Crystal  Symmetry  Method  Remark  Result
La3 Ni6 Zn5  Immm, no. 71  r2SCAN  -  elastic constant C44 35.0 GPa; elastic constant C55 58.3 GPa; elastic constant C66 5.9 GPa
lanthanum disilicate  P2_1/c, no. 14  r2SCAN  -  elastic constant C44 45.5 GPa; elastic constant C55 57.0 GPa; elastic constant C66 58.7 GPa; elastic constant C15 -10.8 GPa; elastic constant C25 -18.8 GPa; elastic constant C35 33.2 GPa
Bi2 O5 Sr2  P2_1/m, no. 11  r2SCAN  -  elastic constant C46 1.1 GPa
Ba1 F6 S1  C2, no. 5  r2SCAN  elastically unstable  elastic constant C44 10.6 GPa; elastic constant C55 18.3 GPa; elastic constant C66 -0.3 GPa; elastic constant C15 9.2 GPa; elastic constant C25 -1.9 GPa; elastic constant C35 6.8 GPa
Nd2ReC2  Pnma  r2SCAN  -  elastic constant C44 46.0 GPa; elastic constant C55 70.9 GPa; elastic constant C66 57.4 GPa
Mo1 Ru3  Pmmn, no. 59  r2SCAN  -  elastic constant C44 153 GPa; elastic constant C55 174 GPa; elastic constant C66 170 GPa
Ni2 Pt1 Zr1  Cmcm, no. 63  r2SCAN  -  elastic constant C11 336 GPa; elastic constant C12 144 GPa; elastic constant C13 139 GPa; elastic constant C22 318 GPa; elastic constant C23 134 GPa; elastic constant C33 352 GPa
Ba6 H26 Mg7  Immm, no. 71  r2SCAN  -  elastic constant C44 26.9 GPa; elastic constant C55 39.6 GPa; elastic constant C66 32.5 GPa
Ca1 Ni2 O4  P2/c, no. 13  r²SCAN+U  -  elastic constant C46 10.0 GPa
Au2 Ca1 In3  Pmc2_1, no. 26  r2SCAN  -  elastic constant C44 15.4 GPa; elastic constant C55 24.6 GPa
Cu1 Pt3 Sn1  C2/c, no. 15  r2SCAN  -  elastic constant C11 281 GPa; elastic constant C12 177 GPa; elastic constant C13 159 GPa; elastic constant C22 249 GPa; elastic constant C23 161 GPa; elastic constant C33 302 GPa
As2 Ba1 Pd5  Immm, no. 71  r2SCAN  -  elastic constant C11 133 GPa; elastic constant C12 65.3 GPa; elastic constant C13 67.0 GPa; elastic constant C22 186 GPa; elastic constant C23 61.3 GPa; elastic constant C33 134 GPa
rhombohedral NaAsF6  R-3  r2SCAN  -  elastic constant C15 -6.5 GPa
Al1 Ga3 Pt2 Sc2  Cm, no. 8  r2SCAN  -  elastic constant C44 92.1 GPa; elastic constant C55 72.7 GPa; elastic constant C66 47.6 GPa; elastic constant C15 -1.0 GPa; elastic constant C25 3.1 GPa; elastic constant C35 1.2 GPa
CaGe(PO4)2  C2/m  r2SCAN  -  elastic constant C44 74.3 GPa; elastic constant C55 55.8 GPa; elastic constant C66 71.3 GPa; elastic constant C15 -28.4 GPa; elastic constant C25 -22.5 GPa; elastic constant C35 -14.7 GPa
ordered Hg0.5Zn0.5S  I-42d, no. 122  r2SCAN  -  elastic constant C11 88.1 GPa; elastic constant C12 59.7 GPa; elastic constant C13 58.6 GPa; elastic constant C33 83.5 GPa; elastic constant C44 33.8 GPa; elastic constant C66 34.8 GPa
C1 La6 Pd2  P2_1/c, no. 14  r2SCAN  -  elastic constant C46 0.9 GPa
Li3 Nd1 Sb2  P-3m1, no. 164  r2SCAN  -  elastic constant C11 99.2 GPa; elastic constant C12 17.5 GPa; elastic constant C13 19.8 GPa; elastic constant C33 92.4 GPa; elastic constant C44 35.9 GPa; elastic constant C14 -17.1 GPa
C12H7CuN6O2  P2_1, no. 4  r²SCAN+rVV10  -  elastic constant C46 -1.5 GPa
Pd3Pt2Ga2  C2/m  r2SCAN  -  elastic constant C11 229 GPa; elastic constant C12 188 GPa; elastic constant C13 130 GPa; elastic constant C22 240 GPa; elastic constant C23 143 GPa; elastic constant C33 226 GPa
Ba2 Mn1 O24 Sr6 Ti7  Cmm2, no. 35  r²SCAN+U  -  elastic constant C11 335 GPa; elastic constant C12 72.9 GPa; elastic constant C13 99.8 GPa; elastic constant C22 332 GPa; elastic constant C23 98.7 GPa; elastic constant C33 261 GPa
SrCuF4  I4/mcm  r2SCAN  -  elastic constant C11 99.4 GPa; elastic constant C12 54.9 GPa; elastic constant C13 58.3 GPa; elastic constant C33 138 GPa; elastic constant C44 25.4 GPa; elastic constant C66 36.2 GPa
alpha-Mn2V2O7  P-1  r²SCAN+U  -  elastic constant C11 181 GPa; elastic constant C12 54.6 GPa; elastic constant C13 68.6 GPa; elastic constant C22 114 GPa; elastic constant C23 58.4 GPa; elastic constant C33 131 GPa
Fe2 La3 Si4  C2/m, no. 12  r2SCAN  -  elastic constant C46 -5.9 GPa
In2 Pd2 Y3  Cmmm, no. 65  r2SCAN  -  elastic constant C11 99.1 GPa; elastic constant C12 64.7 GPa; elastic constant C13 68.7 GPa; elastic constant C22 108 GPa; elastic constant C23 46.6 GPa; elastic constant C33 101 GPa
ordered SnSe1.5S0.5  P-1, no. 2  r²SCAN+rVV10  -  elastic constant C45 0.2 GPa; elastic constant C46 13.6 GPa; elastic constant C56 0.0 GPa
Bi1 Co1 Ti1  F-43m, no. 216  r2SCAN  -  elastic constant C11 249 GPa; elastic constant C12 79.1 GPa; elastic constant C44 50.5 GPa
CuSn2Sb3  Cc  r²SCAN+rVV10  -  elastic constant C44 20.0 GPa; elastic constant C55 21.2 GPa; elastic constant C66 25.6 GPa; elastic constant C15 7.2 GPa; elastic constant C25 -6.8 GPa; elastic constant C35 -0.2 GPa
P2 Sb1 Sc6 Se3  C2/m, no. 12  r2SCAN  -  elastic constant C11 169 GPa; elastic constant C12 36.9 GPa; elastic constant C13 41.3 GPa; elastic constant C22 159 GPa; elastic constant C23 63.1 GPa; elastic constant C33 152 GPa
EuAuGe  Imm2  r2SCAN  -  elastic constant C11 150 GPa; elastic constant C12 43.8 GPa; elastic constant C13 52.2 GPa; elastic constant C22 90.4 GPa; elastic constant C23 51.6 GPa; elastic constant C33 126 GPa
ordered Zr0.25Ti0.75Si  Pm, no. 6  r2SCAN  -  elastic constant C46 -3.2 GPa
BaCu(CO3)2  P-1  r2SCAN  -  elastic constant C45 -1.0 GPa; elastic constant C46 -0.2 GPa; elastic constant C56 19.2 GPa